Calculated properties

| Formula | Space group | Case | Theory | Remark | Result |
|---|---|---|---|---|---|
| bulk SrF2 crystal | Fm-3m | etch reaction SrF2(s) + H2(g) → SrHF(g) + HF(g) | RPBE//r2SCAN+rVV10 | only r2SCAN+rVV10 has a lab check's verdict | overall ΔE per removed atom 5.43 eV |
| 4H-SiC | - | Ta_Si, at the k site of Si, total magnetic moment 0 μ_B for q = +1 and 1 μ_B for q = 0 | HISS | from an extrapolated curve; such barriers missed their lab check, and real ones can be far lower | electron capture barrier Eb (classical, CCD, initial charge state q = +1) 0.22 eV |
| glassy As2Se3 | - | reaction As-As + H2O → As-OH + H-As of one molecule with one As-As bond, at one 2.48 Å bond picked as typical, with the attacked As bonded to 2 Se and 1 As, and the leaving As to 2 Se and 1 As at angles of 87° and 88° to the bond, at the transition state | r2SCAN+rVV10 | a learned potential made the glass; other bonds change too | net Bader charge of the arsenic atom under attack 0.78 e; atoms-in-molecules (AIM) net charge of the leaving arsenic 0.10 e; q_Bader(O of the molecule) -1.17 e; Bader charge of the transferred hydrogen 0.41 e |
| GaAs (F-43m) with Sn on 1.56% of the Ga sites (3.4×10²⁰ cm⁻³) | - | periodic array of neutral dopants, at the undoped r2SCAN lattice, no spin-orbit coupling | LAK on r2SCAN geometries | not checked against measurements | conduction valley offset ΔEL from the band edge (undoped host) 0.271 eV; change in L-valley energy upon doping, measured from the conduction band edge 0.010 eV |
| SiH3SiHSiH3 adsorbed on the Si-terminated (111) face of C54-type TiSi2 after preadsorption of 17.6 Ti atoms per nm² | - | surface cell area 1.36 nm² | rev-vdW-DF2 | this method missed its lab check on clean surfaces; an adsorbed state may be short-lived | energy of formation from SiH4(g) and H2(g) -2.73 eV; coverage-induced change in adsorption energy from the clean surface (positive if weaker) -1.99 eV |
| interstitial Cu in amorphous As2Se3 | - | ground-state site in each structural model, averaged over models | r2SCAN meta-GGA | not checked against measurements; a learned potential made the glass; the guest binds to a flaw of the glass in some cells | ε(+/-) − Ev 0.66 eV |
| gaseous Au(CO) | - | name: carbonylgold | ωB97X-D3(BJ) | - | zero point energy (ZPE) 0.164 eV |
| Si(100)(2×1)-Cl, one Cl atop each dimer atom | - | etch step (*Si)SiCl3 → *SiCl + SiCl2(g) (SiCl2 leaving; once the site has reacted with 2 Cl2; Ge in place of one of the site's Si neighbours), 1.18 nm² surface cell | transition-state theory on HSE06-D3(BJ)//r2SCAN+rVV10 | r2SCAN+rVV10 missed its lab check on barriers; includes the strain of a crowded layer | log10 k for crossing the barrier at 25 °C (k in s⁻¹) -2.3; log10 k for crossing the barrier at 250 °C (k in s⁻¹) 4.3; log10 k for crossing the barrier at 600 °C (k in s⁻¹) 7.8 |
| MoOCl4 on unpassivated TiN(100) | - | molecular adsorption, coverage 0.86 nm⁻² | r2SCAN+rVV10 | this method missed its lab check; partly dissociated, with a bond stretched by over 18% | electronic adsorption energy ΔE_ads, exothermic negative -6.11 eV |
| AlH3(NEtMe2) adsorbed on bare Cu(111) | - | molecular adsorption, coverage 1.14 nm⁻² | r2SCAN+rVV10 | at best metastable, as a reacted form is lower in r2SCAN+rVV10 | Q_Bader(adsorbate), net 0.36 e; change in surface work function due to the adsorbate -1.92 eV |
| P21/c monoclinic phase of Hf0.5Zr0.5O2 with Sn dopants occupying 12.5% of cation sites | - | unstressed, disorder represented by a single Hf14Zr14Sn4O64 quasirandom cell | HSE06 hybrid DFT | not checked against measurements | pseudocubic lattice parameter, shortest axis 5.136 Å; pseudocubic lattice parameter bpc, with apc ≤ bpc ≤ cpc 5.157 Å; largest pseudocubic lattice parameter 5.339 Å |
| α-Al2O3 | - | Zn_i, +2 charge state, 1 × 10²⁰ defects per cm³, at 300 K within the relaxation time approximation, excluding scattering by free carriers | PBEsol (partly with r2SCAN force constants) + T-matrix and Boltzmann transport | the same calculation in r2SCAN missed its lab check on dopants that give free carriers; the defect's scattering is probably a little low | upper cutoff frequency for 50% of the cumulative phonon thermal conductivity 3.9 THz; phonon mean-free-path threshold below which 50% of heat conduction occurs 52 nm |
| a-In–Ga–Zn–O with cation ratio In:Ga:Zn = 1:3:6 | - | Zn atom (bonded to 4 O; 2.51 Å from the defect) at interstitial H (charge +1; as a hydroxyl; nearest metals Zn at 2.5 Å, Zn at 2.5 Å, In at 2.7 Å, Ga at 2.9 Å and Zn at 3.0 Å) | LAK on r2SCAN geometries | such values missed their lab check; a learned potential made the glass; the structure isn't a minimum in HSE06 | ⁶⁷Zn C_Q 31.2 MHz |
| zinc-blende GaAs | - | H_i–V_Ga complex, charge 0, spin 1, about Cs symmetry, nucleus: As with 3 Ga at 2.44 to 2.47 Å, 3.68 Å from the atom with the most spin | HSE06 hybrid DFT | the ground state is unsure | net unpaired spin inside the atomic Voronoi polyhedron 0.245 electrons; s-orbital spin population in the atom's PAW sphere 0.021 electrons; integrated p spin density inside the atomic PAW sphere 0.125 electrons; d contribution to the site's PAW-sphere spin magnetisation 0.001 electrons |
| alpha-Ge | - | Ta_i diffusion, path: the lowest for long-range travel, charge +2 | r2SCAN meta-GGA | this method missed its lab check | ΔP_min, lowest principal value of the transition-state elastic dipole tensor less the orientational average of the ground-state one (P > 0 for expansion) 5.7 eV; middle eigenvalue of ΔP = P_saddle − ⟨P_ground state⟩, with ⟨ ⟩ the average over orientations (positive for lattice expansion) 5.7 eV; highest principal value of the activation elastic dipole tensor (saddle point minus orientation-averaged ground state, positive for expansion) 8.4 eV |
| AlH2I adsorbed on Al-terminated Al3Ta(110) | - | - | rev-vdW-DF2 | this method missed its lab check | adsorbate binding energy (negative = attractive) -2.28 eV; ΔEf (vs. Al(s), HI(g), H2(g)) -2.34 eV |
| face-centered cubic Ag | - | diffusion of silver-site gold via silver vacancies, path: the lowest for long-range travel | DFT (PBEsol) | a rival form or path lies close; this method missed its lab check | ΔP_min, lowest principal value of the transition-state elastic dipole tensor less the orientational average of the ground-state one (P > 0 for expansion) 0.1 eV; middle eigenvalue of ΔP = P_saddle − ⟨P_ground state⟩, with ⟨ ⟩ the average over orientations (positive for lattice expansion) 0.3 eV; highest principal value of the activation elastic dipole tensor (saddle point minus orientation-averaged ground state, positive for expansion) 6.1 eV |
| bare WC(0001), ending in W | - | reaction Hf(NMe2)4 → C8H23HfN4* + H* (by C-H scission; Hf(NMe2)4 = tetrakis(dimethylamido)hafnium), 0.88 nm² cell | r2SCAN+rVV10 | crowded by its periodic images | dTS(C–H) of the bond cleaved in the reaction 1.53 Å; lower bound on ν_imag of the transition state 1130 cm-1; ZPE contribution to the energy of the transition state measured from the separated reactants -0.13 eV |
| gaseous PtBr(CO)2 | - | name: bromodicarbonylplatinum | binary-encounter-Bethe (BEB) theory on Hartree-Fock orbitals with an ωB97M-V threshold | not checked against measurements; Hartree-Fock's electronic state may differ from DFT's | electron-impact total ionization cross section (TICS) at 70 eV 14.0 Å²; electron-impact total ionization cross section (TICS) at 100 eV 13.8 Å²; electron-impact total ionization cross section (TICS) at 200 eV 11.4 Å²; electron-impact total ionization cross section (TICS) at 500 eV 6.89 Å²; electron-impact total ionization cross section (TICS) at 1000 eV 4.23 Å² |
| c-[CCCH(O)CHCHCH]* + O* → c-[CCCCH(O)CHCH]* + OH* on Mo(321) | - | - | rev-vdW-DF2 | - | C-H bond length in the transition state (breaking bond) 1.40 Å; r(H···O) of the newly forming bond in the transition structure 1.23 Å; ν_imag of the transition state (magnitude, slab frozen) 1338 cm-1; net charge on the adsorbate at the saddle point (Bader partitioning) -3.29 e; ZPE correction to the forward barrier -0.16 eV |
| α-cristobalite SiO2(101) with 4.9 Q³ silanols/nm² | - | O atom (in C4H13N2OZr; bonded to H and Zr; accepting an H bond from O) of the adsorbed product of the step O-Zr(NMe2)3* + H2O → O-Zr(NMe2)2(OH)* + HNMe2 (earlier: Zr(NMe2)4 binds at O-H and loses NMe2 as HNMe2), adsorbed at an areal density of 0.61/nm² | PBEsol ΔSCF on r2SCAN+rVV10 geometries | its lab check passed, but had no case like this; the product may have lower forms | O 1s XPS peak position on a binding-energy scale zeroed at the adsorbate-free surface's vacuum level and calibrated with one measured line 537.42 eV; O 1s CLS relative to the substrate component -0.53 eV |
| the gas-phase dissociative electron attachment e⁻ + PCl2(OEt) → PCl2⁻ + OEt | - | - | B2GP-PLYP-D3(BJ)//ωB97X-D3(BJ) | not checked against measurements; a structure keeps a stray imaginary mode | thermochemical threshold at 0 K 2.21 eV |
| •C≡Si3 defect near the SiO2/4H-SiC(1-100) interface | - | 0.4 Å into the 4H-SiC from interface 1 | r2SCAN meta-GGA | one site in one model; the same calculation in HSE06 failed its lab check | (0/-1) charge transition level above the VBM of 4H-SiC 1.38 eV |
| dangling bond on twofold Al-coordinated O with H added near the interface between amorphous Al2O3 and a MoS2 monolayer | - | within non-crystalline Al2O3, 2.0 Å from interface no. 2 | r2SCAN+rVV10 | one site in one model; a lower structure may be missing; a lower state of another sort isn't counted; not checked against measurements | passivation reaction energy (negative if exothermic) exchanging atoms with H2 molecules (Fermi level at mid-gap of monolayer MoS2) -2.15 eV |
| a (001) superlattice of rock-salt MgO and BeO | - | 4 and 2 cation planes in turn, stress-free, space group Pmn21 | DFT (PBEsol) | not checked against measurements; the rock-salt cell is probably only metastable | frequency of the lowest optical mode at Γ in the 24-atom cell without LO-TO splitting 171 cm-1; highest long-wavelength optical phonon frequency (24-atom cell, no longitudinal-transverse splitting) 937 cm-1 |
| CH3 adsorbed on Ni-terminated δ-Ni2Si(100) (axes b < a < c) | - | surface cell area 1.05 nm² | rev-vdW-DF2 | not checked against measurements; the surface itself rearranges | coverage-averaged adsorption energy at 11.5/nm², per adsorbate, negative when stable -1.47 eV |
| alpha-GaN | - | V_N–Mg_Ga complex, most stable geometry for each charge state | DD-r2SCAN | its two charges lie on unlike sites or axes; not checked against measurements | ε(2+/0) − Ev 0.95 eV; pressure coefficient of ε(+2/0) − EV -36 meV/GPa; d[EC − ε(+2/0)]/dP 73 meV/GPa |
| wurtzite Al0.67Sc0.33N with Y on 8.33% of the cation sites | - | (0001) film at +1% biaxial strain, one quasi-random Al28Sc16Y4N48 cell, uniform polarization reversal through the layered hexagonal structure | HSE06 on r2SCAN+rVV10 geometries | not checked against measurements | ferroelectric switching energy barrier 164.2 meV per formula unit |
| F_i defect in amorphous Ga-Zn oxide, cation ratio Ga:Zn = 2:1 | - | fluoride when the charge is -1, F bridging Ga, Zn and Zn at 1.99, 2.07 and 2.40 Å respectively, Fermi level at the CB minimum, chemical potential set by ½F2 | HISS | a learned potential made the glass; not checked against measurements; one site in one model | E_form, charge state -1 -4.24 eV |
| interstitial B at the Σ11 (113)[1-10] symmetric tilt grain boundary in L12 Al3Sc | - | one segregated atom for every 1.11 nm² of boundary | RPBE | not checked against measurements | change in ideal work of separation per segregant atom, Rice-Wang thermodynamic model, segregant at its most favourable site on either fracture surface (negative if embrittling) 0.13 eV |
| low-density non-crystalline InGaZnO4 (mass density 4.75 g/cm³) | - | In atom (neighbours O at 2.09, 2.11, 2.14, 2.14 and 2.29 Å; nearest metal Ga at 3.08 Å; 3.02 Å from the defect) at an O vacancy (charge +1; the missing O was bonded to 1 Ga and 2 Zn; nearest metals Ga at 1.8 Å, Zn at 2.6 Å, Zn at 2.8 Å, In at 3.0 Å and Ga at 3.7 Å) | r2SCAN meta-GGA | a learned potential made the glass; this form is never the stable one in HSE06 | s-orbital spin population in the atom's PAW sphere -0.001 electrons; p component of the local spin magnetization in the PAW sphere -0.002 electrons; l = 2 spin population in the atom's PAW augmentation sphere 0.001 electrons |
| tellurium-doped Hf0.5Zr0.5O2 in the polar Pca2_1 phase, Te on 3.12% of cation sites | - | stress-free, single Zr16Hf15TeO64 special quasirandom structure, collective polarization reversal through the Pbcm intermediate with oxygen crossing the cation planes | r2SCAN+rVV10 | not checked against measurements | ferroelectric switching energy barrier 153.8 meV per formula unit; energy of the switched state relative to the initial state, with the dopant sites unchanged 0.5 meV per formula unit; ½ΔP on switching, c-axis component 68.8 μC cm⁻² |